DFT results

Task: estimate the r²SCAN molecular dynamics result for the recoil ejection of O from the surface of initially bare W(110), then modified (added O: 10.6 per nm²) (kick along the outward normal to the O atom, which has 3 O-W bonds to the surface and is outermost, 0.85 nm² cell at 0 K, one trajectory after a recoil of 7.486 eV).
Answer: O height change z(5.9 fs) − z(0) 0.53 Å, O height change z(13.4 fs) − z(0) 1.06 Å, O height change z(24.58 fs) − z(0) 1.58 Å, O height change z(37.37 fs) − z(0) 2.01 Å and O height change z(58.37 fs) − z(0) 2.56 Å

Task: estimate the r²SCAN molecular dynamics result for the recoil ejection of O from the surface of clean Al(110) + 1.1 O/nm² (individual trajectory of oxygen recoiling perpendicularly outward from the very top of the slab, initial kinetic energy 9.075 eV, 3 O–Al bonds to the surface, 0 K, 0.90 nm² cell).
Answer: O height change z(5.24 fs) − z(0) 0.54 Å, O height change z(10.98 fs) − z(0) 1.07 Å, O height change z(16.57 fs) − z(0) 1.51 Å, O height change z(24.68 fs) − z(0) 2.02 Å, O height change z(34.31 fs) − z(0) 2.51 Å and O height change z(47.81 fs) − z(0) 3.06 Å